DFT results

crystal & space group & theory & bulk modulus K [GPa] & experiment \\
\hline
Au2SbSn & No. 6 & DFT (PBEsol) & 97 & - \\
ordered HfTa1.5Nb0.5C3 & No. 164 & SevenNet-l3i5 (machine-learned potential) & 291 & - \\
zinc-blende BeS & No. 216 & AFQMC & 101 & bulk modulus 105 GPa \\
BaCaSi4 & C2221 & HISS & 66 & - \\